Calculated properties

When Li3Mn(CN2)N (P4/nmm) is calculated with r2SCAN+rVV10, the average volume per atom is 10.1 Å³ per atom.
When Pd2BeAl (P21) is calculated with r²SCAN, the average volume per atom is 13.1 Å³ per atom.